Calculated properties

orthorhombic MnBaSb₂ [Imm2] was studied in DFT-r2SCAN, where its total magnetic moment per atom equals 0.0 μ_B/atom.

Within DFT-r2SCAN, NaLi2VO4 [I-42m] is found to have a formation energy of -2.5 eV/atom.

Within r2SCAN+rVV10, orthorhombic HfClF₃ [Fmmm] is found to have a formation energy of -3.5 eV/atom.

orthorhombic Rh₄Np₃Ge₄ [Immm] was studied in DFT-r2SCAN, where its crystallographic density D_x equals 11.57 g/cm3, its signed distance to the hull of all other phases (positive above) equals 29 meV atom⁻¹, its cohesive energy per atom equals 5.37 eV/atom and its N(E_F) equals 0.53 per eV per atom.